First-principles data

r2SCAN on r2SCAN+rVV10 geometries run on clean m-HfO2(-111), C atom (bonded to N and 2 C; one of 2 alike) of intact adsorbed benzotriazole, coverage = 0.76/nm2 (remark: at best metastable, as a reacted form is lower) finished: C Bader charge (ground state) = 0.39 e, C Bader charge (core-hole state, incl. hole charge) = -0.82 e, adsorbate's uptake of Bader electrons in response to core ionisation (overstates the charge transfer) = 0.16, highest minus lowest initial-state C 1s core-level shift (CLS) among like atoms = 0.33 eV
HISS run on missing Si atom near the SiO2/4H-SiC(11-20) interface, 0.7 Å deep in the 4H-SiC at interface 1, bonded to 3 C atoms and 1 O atoms (remark: one site in one model; the defect moves or rebonds away from this site; includes a wider rearrangement of the stack; its rebonding leaves an atom further out short of a bond; the same calculation in HSE06 missed its lab check) finished: (+1/-1) charge transition level above the VBM of 4H-SiC = 3.32 eV, (-1/-3) charge transition level above the VBM of 4H-SiC = 3.55 eV
ωB97X-D3(BJ) run on ligand-transfer intermediate in the gas-phase reaction IrCl(CO)3 + AlI3 → IrI(CO)3 + AlClI2, on the singlet surface but off the reaction path, with the old bonds as well as the new finished: r(Ir–Cl) of the scissile bond = 2.44 Å, Ir-Cl Mayer bond order (bond broken by the reaction) = 0.45, r(Al–I) of the scissile bond = 2.54 Å, Al-I Mayer bond order (bond broken by the reaction) = 0.93, Ir-I bond distance (bond that forms during the reaction) = 2.83 Å, Ir-I Mayer bond order (bond formed by the reaction) = 0.29
transition-state theory with Eckart tunneling on PBE0-D3(BJ)//ωB97X-D3(BJ) run on gas-phase oxidative addition Cu(hfac) + H2O → CuH(hfac)(OH), hfac: hexafluoroacetylacetonate (remark: the same calculation in ωB97M-V missed its lab check on rates; in ωB97M-V at 300 °C it's limited by the product's own Gibbs energy, so only an upper bound; a species has a lower, rearranged form; may be far slower at low pressure) finished: log10 k_HPL at 100 °C (k in cm³/molecule/s) = -29.4, log10 k_HPL at 200 °C (k in cm³/molecule/s) = -26.0, log10 k_HPL at 300 °C (k in cm³/molecule/s) = -23.8, log10 k_HPL at 400 °C (k in cm³/molecule/s) = -22.2
LAK on r2SCAN geometries run on amorphous In-Ga-Zn-O (In:Ga:Zn = 4:1:1), O atom (bonded to 1 In and 2 Zn; to 2 In and 2 Zn without the defect; 3.46 Å from the defect) at an O vacancy (charge +2; the missing O was bonded to 4 In; nearest metals In at 2.0 Å, In at 2.3 Å, In at 2.5 Å, In at 2.6 Å and In at 3.1 Å) (remark: such values missed their lab check; a learned potential made the glass; includes a lasting rearrangement of the glass) finished: ¹⁷O quadrupolar coupling constant C_Q = 4.39 MHz
r2SCAN+rVV10 run on a free-standing (111) film of 8 cation layers cut from non-polar orthorhombic (Pbcn) Hf0.5Zr0.5O2, indexed on a 4.9 × 5.7 × 5.2 Å cell, Hf and Zr in alternate planes, bare (remark: not checked against measurements; it may have no barrier to the lower form; only metastable) finished: eff. coordination no., cation layer 1 from the higher-vacuum-level side = 4.9, eff. coordination no., cation layer 2 from the higher-vacuum-level side = 5.8, eff. coordination no., cation layer 3 from the higher-vacuum-level side = 5.8, eff. coordination no., cation layer 4 from the higher-vacuum-level side = 5.8, eff. coordination no., cation layer 5 from the higher-vacuum-level side = 5.8, eff. coordination no., cation layer 6 from the higher-vacuum-level side = 5.8
HSE06-D3(BJ) on r2SCAN+rVV10 geometries run on one HF molecule on suspended monolayer h-BN containing a four-atom pore of one N and its three neighbours, edged by 6 atoms each terminated with one H (remark: r2SCAN+rVV10 missed its lab check on the few such cases measured) finished: physical adsorption energy (negative = energetically favorable) = -0.300 eV
r2SCAN ΔSCF on r2SCAN+rVV10 geometries run on H-covered Ru(0001) (θ = 1 ML, fcc sites), C atom (bonded to 3 H and C; one of 6 alike) of intact adsorbed SiH2(NHtBu)2, coverage = 0.63/nm2 (remark: its lab check passed, but had no case like this; at best metastable, as a reacted form is lower; the hole is probably overscreened in this small cell; a charge-transfer final state, so the main line may lie higher) finished: BE(C 1s) relative to the Fermi edge with single-line experimental calibration = 284.87 eV
r2SCAN+rVV10 run on perovskite BaTiO3 with 4 Pb for Ba in 8 formula units, one quasi-random cell, stress-free, space group P42mc (remark: not checked against measurements) finished: O contribution to the valence band maximum = 0.66, Pb contribution to the valence band maximum = 0.32, fraction of Ti character at the bottom of the conduction band = 0.97
r2SCAN ΔSCF on r2SCAN+rVV10 geometries run on α-cristobalite SiO2(101) with 4.9 single silanols per nm², Hf atom (in C2H3Cl2HfO2; bonded to 2 O and 2 Cl, and to 2 O of the surface) of the adsorbed product of the step O-HfCl3* + AcOH → O-HfCl2(OAc)* + HCl (earlier: HfCl4 binds at O-H and loses Cl as HCl), coverage 0.61 per nm² (remark: not checked against measurements; the product may have lower forms; less sure for a transition metal in a compound) finished: EB(Hf 4f7/2) − EB(Hf 4f7/2 of Hf bonded to 4 Cl in gas-phase HfCl4) = -1.02 eV, initial-state Hf 4f7/2 chemical shift referenced to Hf bonded to 4 Cl atoms in the free HfCl4 molecule = -0.46 eV, electronic relaxation part of the hafnium 4f7/2 XPS shift, referenced to Hf attached to 4 Cl in HfCl4 vapour = -0.56 eV
LAK on r2SCAN geometries run on P-substituted ZnO (P63mc, Zn-site dopant fraction 2.78%, dopant concentration 1.2×10²¹ cm⁻³), neutral dopant array, unrelaxed cell (undoped r2SCAN lattice), site symmetry m, SOC off (remark: not checked against measurements; another form is close in energy, and other methods may prefer it) finished: calculated mean energy of the in-gap impurity band above the valence band maximum = 0.49 eV, calculated lowest energy of the dopant-induced band in the gap, referenced to the top of the valence band = 0.29 eV, calculated E_top − E_VBM for the impurity band in the gap = 0.57 eV, fractional occupation of the impurity band in the band gap = 100 %, dopant (P) contribution to the in-gap defect band = 19 %, contribution of the atoms neighboring P to the in-gap impurity band = 57 %
HSE06 (partly with r2SCAN force constants) + T-matrix and Boltzmann transport run on monoclinic ZrO2 in P21/c, No. 14, Ni interstitial defect, defect charge +2, conc. 1E20 cm-3, w/o free-carrier scattering, directional avg. (remark: the same calculation in r2SCAN missed its lab check on dopants that give free carriers; the defect's scattering is probably a little low; the host's anharmonic force constants fit less well than usual) finished: loss of lattice thermal conductivity (LTC) at 300 K = 12 %, added lattice thermal resistivity Δ(1/κL) at 300 K = 12 m K/kW
PBEsol ΔSCF on r2SCAN+rVV10 geometries run on AlN(0001), with three F for every four top Al atoms, surface Al atom (bonded to 3 N, and to C of the adsorbate; 1.8 Å below the adsorbate-free surface's top heavy atom) beside reacted GaMe3 (split into C2H6Ga (on Al and F) and CH3 (on Al)), coverage 1.00 per nm² (remark: its lab check passed, but had no case like this; the slab has an unscreened polarization field; the slab's own field lowers the top's lines by roughly 0.55 eV against the substrate's; other products may be lower) finished: Al 2p3/2 chemical shift referenced to the substrate's own Al 2p3/2 line = 0.43 eV
r2SCAN+rVV10 run on polar orthorhombic (Pca21) HfO2 with Lu on 6.25% of the cation sites and compensating vacancies on 1.56% of the O sites, (111) film at +2% biaxial strain, one quasi-random Hf30Lu2O63 cell, uniform polarization reversal with oxygen crossing the cation planes, through Pbcm finished: volume per cation at the transition state = 33.56 Å^3, calculated bandgap (at the transition state) = 3.84 eV
transition-state theory on rev-vdW-DF2//r2SCAN+rVV10 run on adsorbate-free Si0.5Ge0.5(100)-p(2×2) (buckled dimers), etch step CH3F(g) → CH3 (on 1 Ge) + F (on 1 Si) (CH3F breaking its C-F bond), periodic slab with a lateral area of 1.22 nm² (remark: not checked against measurements; one random arrangement of the alloy) finished: log10 of the reaction rate per free site in s⁻¹ from the gas phase at 1 Torr and 25 °C = 3.3, log10 of the reaction rate per free site in s⁻¹ from the gas phase at 1 Torr and 250 °C = 2.8, log10 of the reaction rate per free site in s⁻¹ from the gas phase at 1 Torr and 600 °C = 2.8, log10 of the elementary-step rate constant in s⁻¹ from the adsorbed state at T = 25 °C = 8.9, log10 of the elementary-step rate constant in s⁻¹ from the adsorbed state at T = 250 °C = 10.4, log10 of the elementary-step rate constant in s⁻¹ from the adsorbed state at T = 600 °C = 11.3
PBE0-D3(BJ)/SMD//B3LYP-D4 with 12 explicit outer waters run on acid dissociation equilibrium [Co(C6H5N3)(H2O)5]³⁺ ⇌ [Co(C6H5N3)(OH)(H2O)4]²⁺ + H⁺ in water, ligand, in any protonation state: benzotriazole (remark: the same calculation in ωB97M-V/SMD missed its lab check; the method's mean absolute error on like measurements is 2.2 log units) finished: dissociation constant (pKa, 25 °C) = 0.6
LDA run on a bilayer of H-WSeTe (Se-W-Te from the bottom) on H-WSeTe (Te-W-Se from the bottom) sliding from AbA BcB to AbA CaC stacking, sites lettered from the bottom, anions in capitals (remark: not checked against measurements; the LDA lacks long-range dispersion) finished: interlayer binding energy Eb = 13.86 meV Å⁻²
LAK on r2SCAN geometries run on a-InGaZnO4 (low density, 4.75 g/cc), Zn atom (neighbours O at 1.88, 1.89 and 1.92 Å; nearest metal Ga at 3.04 Å; 2.85 Å from the defect) at an O vacancy (charge +2; the missing O was bonded to 1 In and 3 Zn; nearest metals Zn at 2.0 Å, Zn at 2.5 Å, In at 2.5 Å, Zn at 2.9 Å and Zn at 3.2 Å) (remark: such values missed their lab check; a learned potential made the glass) finished: ⁶⁷Zn quadrupolar coupling constant C_Q = 54.7 MHz, quadrupolar asymmetry parameter ηQ = 0.18
harmonic transition-state theory on optB88-vdW//rev-vdW-DF2 run on reaction Rh(CH2CHCH2)* → Rh* + CH2CHCH2* on Si-terminated MnP-type RhSi(011) (axes b < a < c) precovered with 15.2 Si per nm², simulation cell of 1.58 nm² in the surface plane (remark: the same calculation in rev-vdW-DF2 missed its lab check on clean surfaces' barriers; the saddle has no imaginary mode on a rigid slab; the surface itself rearranges) finished: decadic logarithm of the forward rate coefficient in s⁻¹ at 200 °C = 8.9, decadic logarithm of the forward rate coefficient in s⁻¹ at 300 °C = 9.6, decadic logarithm of the forward rate coefficient in s⁻¹ at 400 °C = 10.2, 300 °C reverse rate constant per site at unit coverages, log10(k/s⁻¹) = 9.9
r2SCAN+rVV10 with spin–orbit coupling run on adatom of Al on free-standing puckered monolayer SnS (remark: the same atoms are lower as another defect; an unsure charge correction; such values missed their lab check) finished: E(1-/2-) - E_VBM = 2.22 eV, E_CBM - E(1-/2-) = -0.43 eV, absolute (-1/-2) transition level (vacuum level = 0) = -2.74 eV
RPBE on rescaled rev-vdW-DF2 geometries run on C-substituted NiAl(100) (Al-terminated, one Al → C, site depth 5.7 Å), structural relaxation displaces carbon from the site (remark: the same calculation in rev-vdW-DF2 missed its lab check on pure metals; the clean slab may be magnetic; a host atom moved far off its site; metastable, as a structure with a displaced host atom lies lower) finished: energy cost of replacing one aluminum atom by carbon, relative to gaseous CH4 less 2 H2 and to solid aluminum = 5.50 eV
optB88-vdW//rev-vdW-DF2 run on C2H5 on the (111) surface of iridium precovered with 4.8 iodine atoms per nm², simulation cell of 1.03 nm² in the surface plane (remark: the same calculation in rev-vdW-DF2 missed its lab check on clean surfaces) finished: energy of formation from CH4(g) and H2(g) = 1.19 eV, E_ads − E_ads(clean surface), positive if weaker = 0.44 eV
r2SCAN run on chromium-doped Hf0.5Zr0.5O2, antipolar orthorhombic phase (Pbca), 12.5% of cation sites doped, 3.12% of oxygen sites vacant as compensation, fully relaxed, single Hf14Zr14Cr4O62 SQS (remark: not checked against measurements) finished: energy relative to the polar o-phase (Pca2_1) = -2.3 meV per formula unit
LAK on r2SCAN geometries run on amorphous In-Ga-Zn oxide (In:Ga:Zn = 5:1:6), O atom (bonded to 2 In and 2 Zn; 3.71 Å from the defect) at an O vacancy (charge 0; the missing O was bonded to 2 In and 1 Ga; nearest metals In at 1.6 Å, Ga at 1.7 Å, In at 2.4 Å, Zn at 3.3 Å and In at 3.6 Å) (remark: such values missed their lab check; a learned potential made the glass; it may ionize in a larger cell) finished: ¹⁷O quadrupolar coupling constant C_Q = 4.34 MHz
r2SCAN run on amorphous In-Ga-Zn-O (In:Ga:Zn = 3:1:1), O atom (bonded to 1 In, 1 Ga and 1 Zn; 2.82 Å from the defect) at an O vacancy with one H 3.4 Å away (charge -1; as H on metal; the missing O was bonded to 2 In, 1 Ga and 1 Zn; the metals nearest to the vacant site are In at 1.9 Å, In at 1.9 Å, In at 2.5 Å, Zn at 2.5 Å and Ga at 3.3 Å) (remark: not checked against measurements; a learned potential made the glass; metals trap two of the electrons, and in HSE06 such forms are almost never as stable as charge +1; without the cell's charged background, about 0.2 eV higher per unit of positive charge; with the core hole its sign may differ) finished: initial-state O 1s binding energy relative to the average for oxygen in the defect-free film = -0.22 eV, initial-state contribution to the O 1s binding energy shift, referenced to the same atom with no defect present = -0.05 eV
G0W0@ωB97X-D3(BJ)//ωB97X-D3(BJ) run on gaseous Si(SiH3)Cl, name: chloro(silyl)silicon finished: binding energy of occupied level 1 counted down from the HOMO, degenerate levels counted once = 8.7 eV, binding energy of occupied level 2 counted down from the HOMO, degenerate levels counted once = 11.9 eV, binding energy of occupied level 3 counted down from the HOMO, degenerate levels counted once = 12.3 eV, binding energy of occupied level 4 counted down from the HOMO, degenerate levels counted once = 12.5 eV, binding energy of occupied level 5 counted down from the HOMO, degenerate levels counted once = 12.9 eV, binding energy of occupied level 6 counted down from the HOMO, degenerate levels counted once = 16.1 eV
r2SCAN with a full core hole run on amorphous Ga-Zn oxide (Ga:Zn = 2:1), O atom (of a hydroxyl; neighbours Ga at 1.87 Å (which has 5 O), Ga at 1.98 Å (5 O); H at 0.980 Å; 0.98 Å from the defect) at interstitial H (charge +1; as a hydroxyl; nearest metals Ga at 2.4 Å, Zn at 2.5 Å, Ga at 2.6 Å, Ga at 3.0 Å and Ga at 3.1 Å), 1 eV broadening, energy scale calibrated to ZnO's measured peak (remark: not checked against measurements; a learned potential made the glass) finished: O K-edge absorption cross section at the 1st of 4 peaks = 0.94 Mb, O K-edge absorption cross section at the 2nd of 4 peaks = 0.94 Mb, O K-edge absorption cross section at the 3rd of 4 peaks = 1.57 Mb, cross section at the 4th of 4 maxima in the O K-edge XANES = 0.47 Mb
r2SCAN ΔSCF on r2SCAN+rVV10 geometries run on pristine (0001) facet of hexagonal-phase La2O3, C atom (in C4F3; bonded to C and F, and to O of the surface; C-C 1.34 Å, C-F 1.36 Å, C-surface O 1.26 Å) of reacted hexafluorobutadiene (split into 3 × F (on La) and C4F3 (on La and O)), coverage = 0.83/nm2 (remark: not checked against measurements; other products may be lower) finished: initial-state C 1s binding energy shift with respect to C bound to 2 F and another C in gaseous C4F6 = -1.11 eV
PBEsol on HSE06 geometries run on diamond cubic Si in Fd-3m, Au on Si's site next to interstitial Mn, charge 0, spin 2, about Cs symmetry, nucleus: Si with 4 Si at 2.32 to 2.43 Å and 1 Mn at 2.50 Å, 2.5 Å from the atom with the most spin (remark: sensitive to the k-mesh) finished: site spin magnetisation (Voronoi-cell integration) = 0.100 electrons
PBEsol on r2SCAN geometries run on ScAl in Pm-3m, No. 221, Mg in solid solution, chemical-potential range limited by precipitation of the pure elements or by vacancies forming spontaneously, without other compounds as competing phases (remark: the same calculation in r2SCAN missed its lab check; this route is in doubt) finished: Q (V_Sc mechanism, equilibrium, Sc-rich, from the most stable site) = 4.13 eV, Q (V_Al mechanism, equilibrium, Sc-rich, from the most stable site) = 3.31 eV, Q (V_Sc mechanism, equilibrium, Al-rich, from the most stable site) = 1.96 eV, Q (V_Al mechanism, equilibrium, Al-rich, from the most stable site) = 4.88 eV
LDA on r2SCAN+rVV10 geometries run on short-circuited Pd(110)/Hf0.5Zr0.5O2(001)/Pd(110) capacitor with a polar Pca2_1 film, 8-cation-layer film, cation-ordered, fcc Pd electrodes strained to the film's lattice, monodomain, sharp interfaces, polarization referenced to the cubic fluorite phase (remark: not checked against measurements; an electrode reconstructed) finished: E⊥ in the film (normal to the film plane, negative if opposing P) = 2.7 MV/cm
r2SCAN run on InP (F-43m) with Sn replacing 1.56% of the P atoms (3.1×10²⁰ cm⁻³), uncharged dopants in a regular array, lattice held at its r2SCAN+rVV10 size and shape before doping, -43m symmetry at the dopant (remark: not checked against measurements) finished: average distance from Sn to its nearest neighbors = 2.713 Å, displacement Δr of Sn relative to the host lattice site = 0.00 Å, total moment μ_tot per dopant = 0.61 μB, mean NN distance dNN of the replaced atom (undoped host) = 2.549 Å